{"compound": "C₂₄H₄₀O₂", "space_group": "P1̄, no. 2", "method": "r²SCAN+rVV10", "electrons per atom (filled shells, C 2p)": 2.9, "band centre from the valence band top (filled shells, C 2p) [eV]": -4.81, "electrons per atom (filled shells, H 1s)": 0.7, "band centre from the valence band top (filled shells, H 1s) [eV]": -4.93, "electrons per atom (filled shells, O 2p)": 4.4, "band centre from the valence band top (filled shells, O 2p) [eV]": -4.83}
{"compound": "C₅H₁₂ClN₃O₂", "space_group": "P2₁, no. 4", "method": "r²SCAN+rVV10", "electrons per atom (filled shells, C 2p)": 2.5, "band centre from the valence band top (filled shells, C 2p) [eV]": -4.97, "electrons per atom (filled shells, H 1s)": 0.6, "band centre from the valence band top (filled shells, H 1s) [eV]": -6.03, "electrons per atom (filled shells, O 2p)": 4.7, "band centre from the valence band top (filled shells, O 2p) [eV]": -2.68}
{"compound": "K4ScNp3O12", "space_group": "C2/m", "method": "r²SCAN+U", "electrons per atom (filled shells, K 3p)": 6.0, "band centre from the valence band top (filled shells, K 3p) [eV]": -12.55, "electrons per atom (filled shells, Sc 3d)": 1.1, "band centre from the valence band top (filled shells, Sc 3d) [eV]": -3.10, "electrons per atom (filled shells, Np 6d)": 1.6, "band centre from the valence band top (filled shells, Np 6d) [eV]": -3.94}
{"compound": "Mg5TiZn6", "space_group": "Cmmm", "method": "r²SCAN", "electrons per atom (filled shells, Ti 3d)": 3.5, "band centre from the Fermi level (filled shells, Ti 3d) [eV]": -1.36, "electrons per atom (filled shells, Zn 3d)": 10, "band centre from the Fermi level (filled shells, Zn 3d) [eV]": -7.61}
{"compound": "Ag₂SnTe₃", "space_group": "Cmc2₁, no. 36", "method": "r²SCAN+rVV10", "electrons per atom (filled shells, Ag 4d)": 9.9, "band centre from the valence band top (filled shells, Ag 4d) [eV]": -4.05, "electrons per atom (filled shells, Sn 5s)": 1.4, "band centre from the valence band top (filled shells, Sn 5s) [eV]": -8.37, "electrons per atom (filled shells, Sn 5p)": 2.2, "electrons per atom (filled shells, Te 5s)": 1.8}
{"compound": "Li₂Pt₃Sb₂", "space_group": "R3m, no. 160", "method": "r²SCAN", "electrons per atom (filled shells, Pt 5d)": 9.2, "band centre from the Fermi level (filled shells, Pt 5d) [eV]": -3.66, "electrons per atom (filled shells, Sb 5s)": 1.6, "band centre from the Fermi level (filled shells, Sb 5s) [eV]": -10.39, "electrons per atom (filled shells, Sb 5p)": 3.5, "band centre from the Fermi level (filled shells, Sb 5p) [eV]": -4.44}
{"compound": "Cu12Ga3Ge", "space_group": "P4/mmm", "method": "r²SCAN", "electrons per atom (filled shells, Ge 4s)": 1.6, "band centre from the Fermi level (filled shells, Ge 4s) [eV]": -9.14, "electrons per atom (filled shells, Ge 4p)": 3.4, "band centre from the Fermi level (filled shells, Ge 4p) [eV]": -4.28}
{"compound": "C₄H₄CdCl₂N₆", "space_group": "C2/c, no. 15", "method": "r²SCAN+rVV10", "electrons per atom (filled shells, Cd 4d)": 10, "band centre from the valence band top (filled shells, Cd 4d) [eV]": -6.35, "electrons per atom (filled shells, C 2p)": 2.5, "band centre from the valence band top (filled shells, C 2p) [eV]": -5.81, "electrons per atom (filled shells, N 2p)": 3.2, "band centre from the valence band top (filled shells, N 2p) [eV]": -4.45}
{"compound": "Ca₃Ir₂Si₄", "space_group": "C2/m, no. 12", "method": "r²SCAN", "electrons per atom (filled shells, Ir 5d)": 8.2, "band centre from the Fermi level (filled shells, Ir 5d) [eV]": -3.44, "electrons per atom (filled shells, Si 3p)": 3.2, "band centre from the Fermi level (filled shells, Si 3p) [eV]": -3.31}
{"compound": "Pt2GaSn", "space_group": "P21/m", "method": "r²SCAN", "electrons per atom (filled shells, Sn 5s)": 1.4, "band centre from the Fermi level (filled shells, Sn 5s) [eV]": -7.76, "electrons per atom (filled shells, Sn 5p)": 2.4, "band centre from the Fermi level (filled shells, Sn 5p) [eV]": -3.99}
{"compound": "Au₆ZnGe", "space_group": "I4/mmm, no. 139", "method": "r²SCAN", "electrons per atom (filled shells, Au 5d)": 9.7, "band centre from the Fermi level (filled shells, Au 5d) [eV]": -4.50, "electrons per atom (filled shells, Zn 3d)": 10, "band centre from the Fermi level (filled shells, Zn 3d) [eV]": -7.64, "electrons per atom (filled shells, Ge 4s)": 1.8, "band centre from the Fermi level (filled shells, Ge 4s) [eV]": -7.91}
{"compound": "CePuH₂Cl₄", "space_group": "P6̄m2, no. 187", "method": "r²SCAN+rVV10", "electrons per atom (filled shells, Ce 5d)": 1.7, "electrons per atom (filled shells, Ce 4f)": 1.2, "band centre from the valence band top (filled shells, Ce 4f) [eV]": -0.34, "electrons per atom (filled shells, Pu 6d)": 1.9, "electrons per atom (filled shells, Pu 5f)": 5.3, "band centre from the valence band top (filled shells, Pu 5f) [eV]": -1.19}
{"compound": "Pd₃CuAs", "space_group": "P2₁/m, no. 11", "method": "r²SCAN", "electrons per atom (filled shells, Pd 4d)": 9.3, "band centre from the Fermi level (filled shells, Pd 4d) [eV]": -3.00, "electrons per atom (filled shells, Cu 3d)": 9.7, "band centre from the Fermi level (filled shells, Cu 3d) [eV]": -2.62, "electrons per atom (filled shells, As 4s)": 1.6, "band centre from the Fermi level (filled shells, As 4s) [eV]": -11.93}
{"compound": "La₂AgN", "space_group": "Cmcm, no. 63", "method": "r²SCAN", "electrons per atom (filled shells, La 5d)": 1.9, "band centre from the Fermi level (filled shells, La 5d) [eV]": -2.09, "electrons per atom (filled shells, La 4f)": 0.2, "band centre from the Fermi level (filled shells, La 4f) [eV]": -2.13, "electrons per atom (filled shells, Ag 4d)": 9.8, "band centre from the Fermi level (filled shells, Ag 4d) [eV]": -5.12}
{"compound": "URu2Si2", "space_group": "I4/mmm", "method": "r²SCAN", "electrons per atom (filled shells, U 6d)": 2.6, "band centre from the Fermi level (filled shells, U 6d) [eV]": -3.18, "electrons per atom (filled shells, U 5f)": 2.9, "band centre from the Fermi level (filled shells, U 5f) [eV]": -0.86, "electrons per atom (filled shells, Ru 4d)": 7.4, "band centre from the Fermi level (filled shells, Ru 4d) [eV]": -2.76}
{"compound": "Tl₂VF₆", "space_group": "C2/m, no. 12", "method": "r²SCAN+U", "electrons per atom (filled shells, F 2p)": 5.5, "band centre from the valence band top (filled shells, F 2p) [eV]": -4.13}